Calculated properties

Q: What does hybrid DFT (HSE06) give for Sr<sub>3</sub>Si<sub>2</sub> [P4<sub>3</sub>2<sub>1</sub>2, no. 96]?
A: The calculated least direct gap is 0.87 eV and the calculated band gap with spin-orbit coupling is 0.77 eV.

Q: What does DFT (r2SCAN) give for TaVI<sub>6</sub> [P-31m, no. 162]?
A: The density is 5.30 g/cm³, the energy above competing phases is 14 meV/atom and the cohesive energy is 3.18 eV/atom.

Q: What does r2SCAN+rVV10 give for a (110)-oriented CuInSnS<sub>4</sub> thiospinel surface [Imma, no. 74]?
A: The surface energy is 0.6 J/m2.

Task: estimate the hybrid DFT (HSE06) result for Zn<sub>7</sub>Be<sub>8</sub>PdS<sub>16</sub> [P1, no. 1].
Answer: calculated band gap 1.4 eV

Task: estimate the r2SCAN, of the electrons alone, at long wavelengths result for CaAlB3O7 [Cmme].
Answer: birefringence 0.010 and refractive index 1.733
In the lab, it shows a refractive index of 1.717 (johachidolite, at 589 nm, single value).

Task: estimate the r2SCAN, against HSE06's band edges result for the Mg<sub>i</sub> defect in TaNbO<sub>5</sub> [Pnma, no. 62].
Answer: defect's deepest level, from the nearer band edge 0.47 eV

Q: What does RPBE give for a (112)-oriented D022 TaGa<sub>3</sub> surface?
A: The adsorption energy of whole H2O in RPBE is -0.37 eV.

Q: What does DFT (r2SCAN) give for Ho<sub>2</sub>InSe [P4/nmm, no. 129]?
A: The density is 8.36 g/cm³, the energy above competing phases is 154 meV/atom and the states at Fermi level is 0.65 per eV per atom.

Task: estimate the DFT (r2SCAN) result for Zr3NbSe8 [R-3m].
Answer: volume 27 Å³/atom

Task: estimate the hybrid DFT (HSE06) result for La<sub>6</sub>MoO<sub>12</sub> [R-3, no. 148].
Answer: calculated band gap 3.7 eV

Task: estimate the DFT (r2SCAN) result for a (221)-oriented V<sub>2</sub>FeGe surface [P4<sub>2</sub>/mmc, no. 131].
Answer: surface energy 2.2 J/m2

Q: What does DFT (r2SCAN) give for InSiS<sub>3</sub> [R-3, no. 148]?
A: The electronic permittivity by r2SCAN is 6.27.

Task: estimate the DFT (r2SCAN) result for perovskite lutetium nickelate [Pnma, no. 62].
Answer: bulk modulus 208 GPa

Q: What does DFT (r2SCAN) give for Sc<sub>3</sub>InS<sub>6</sub> [C2/c, no. 15]?
A: The calculated band gap is 1.6 eV.

Q: What does r2SCAN+rVV10 give for a (102)-oriented CdZnSn<sub>2</sub>As<sub>4</sub> surface [I-4, no. 82]?
A: The surface energy is 0.8 J/m2.

Task: estimate the DFT (r2SCAN) result for a (001)-oriented GdCoSi surface [P4/nmm, no. 129].
Answer: surface energy 0.7 J/m2